Simulation summary

We ran r2SCAN on AsLaNiPRh (P4/nmm, #129) and found that its average La Bader charge is 1.58 e, its average Ni Bader charge is -0.15 e, its average Rh Bader charge is -0.31 e, its average As Bader charge is -0.50 e and its average P Bader charge is -0.61 e.